Relaxed structures from a DFT study of a free-standing (111) film of 5 cation layers cut from polar orthorhombic (Pca21) HfO2; polar axis c, at -3% biaxial strain, bare, faces named by its polarization as cut

They can include metastable forms, forms that only their symmetry keeps from distorting, and reference structures, such as a clean host or a free molecule. Many lattices were held, and may come from another functional. Learned potentials proposed many of the starting structures, and made any amorphous part.

A film (20 Hf and 40 O atoms), relaxed in r2SCAN+rVV10:
60
Lattice="6.8952 0 0 3.4315 6.1295 0 0 0 27.8" pbc="T T F"
O 4.958 3.631 6.996
O 8.407 3.629 6.993
O 3.245 0.348 7.118
O 6.696 0.344 7.113
Hf 3.245 2.526 7.89
Hf 6.694 2.531 7.885
Hf 4.955 5.555 7.874
Hf 8.404 5.556 7.875
O 4.971 1.598 8.547
O 1.517 1.602 8.554
O 3.232 4.41 8.753
O 6.685 4.408 8.754
O 4.961 5.721 9.981
O 8.404 5.723 9.984
O 3.247 2.348 10.172
O 6.69 2.353 10.183
Hf 3.24 4.535 10.827
Hf 6.687 4.532 10.832
Hf 1.521 1.471 10.883
Hf 4.969 1.47 10.885
O 4.96 3.654 11.506
O 8.416 3.651 11.498
O 3.247 0.278 11.753
O 6.699 0.273 11.753
O 1.52 1.632 12.998
O 4.977 1.63 12.996
O 6.691 4.343 13.247
O 3.239 4.35 13.263
Hf 3.254 0.417 13.84
Hf 6.701 0.413 13.849
Hf 4.966 3.484 13.953
Hf 8.413 3.483 13.955
O 4.968 5.679 14.541
O 8.403 5.682 14.546
O 3.249 2.263 14.8
O 6.692 2.27 14.803
O 4.964 3.623 16.046
O 8.424 3.621 16.046
O 3.254 0.25 16.307
O 6.705 0.24 16.285
Hf 3.251 2.426 16.917
Hf 6.698 2.428 16.912
Hf 4.963 5.493 16.97
Hf 8.412 5.494 16.968
O 1.521 1.548 17.623
O 4.982 1.546 17.62
O 3.244 4.309 17.819
O 6.694 4.302 17.813
O 4.976 5.617 19.045
O 8.411 5.618 19.045
O 3.253 2.293 19.238
O 6.699 2.302 19.256
Hf 1.528 1.37 19.909
Hf 4.973 1.368 19.911
Hf 3.248 4.473 19.926
Hf 6.695 4.471 19.923
O 4.969 3.552 20.684
O 8.425 3.551 20.682
O 3.261 0.27 20.807
O 6.709 0.265 20.8
